trigonal Sn2GePb (space group P3m1) was studied in PET-MAD-S 1.6 (machine-learned potential), where its lowest zone-center optical phonon frequency (negative if imaginary) equals 21.96 cm^-1.
Within LDA, trigonal ordered Hf0.5Ti0.5Cl3 (space group P312) (pressure: 3 GPa) is found to have a density of states within about 0.2 eV of the Fermi energy of 0.700 states/eV per atom, a near-EF spin polarization of 86.78 % and a largest atomic spin magnetic moment of 1.044 μ_B.
monoclinic BiSbI (space group Cm) was studied in HSE06@PBE, where its theoretical band gap Eg equals 0.29 eV.
CuAu-ordered GaP0.5As0.5 ((100)-plane biaxial strain: +2%, cell clamped out of plane) was studied in PBE, where its average nearest-neighbour interatomic distance equals 2.449 Å, its d_min(As–first shell) equals 2.490 Å and its longest As–neighbour distance in the first coordination sphere equals 2.507 Å.